* orthorhombic ZnAlCrS$_4$ [Imma, orthorhombic]: DFT-HSE06 calculated minimum direct band gap 2.66 eV
* ungemachite (K$_3$Na$_8$Fe(NO$_3$)$_2$(SO$_4$)$_6$·6H$_2$O): DFT-HSE06 calculated minimum direct band gap 3.77 eV
* triclinic C$_6$H$_3$O$_2$NCl$_2$ [P-1, triclinic]: DFT-HSE06 calculated minimum direct band gap 3.32 eV, calculated E$_g$^SOC 3.27 eV
* monoclinic Tl$_2$Hg$_2$PdCl$_8$ [C2/m, monoclinic]: GW (G₀W₀@r2SCAN) calculated minimum direct band gap 3.68 eV, quasiparticle renormalization factor Z at the VBM 0.75, spectral weight of the quasiparticle peak at the CBM 0.77, calculated E$_g$^SOC 3.60 eV, calculated lowest direct bandgap including spin-orbit interaction 3.62 eV
* trigonal Li$_2$AmBr$_6$ [P-31m, trigonal]: DFT-HSE06 calculated minimum direct band gap 1.22 eV
* orthorhombic BiCr$_2$IrO$_8$ [Cmmm, orthorhombic]: DFT-HSE06 calculated minimum direct band gap 0.64 eV
* tetragonal LiNiCoF$_6$ [P4$_2$nm, tetragonal]: DFT-HSE06 calculated minimum direct band gap 3.07 eV
* orthorhombic ZrIBr$_2$ [Ama2, orthorhombic]: r2SCAN+rVV10 calculated minimum direct band gap 0.34 eV, calculated E$_g$^SOC 0.08 eV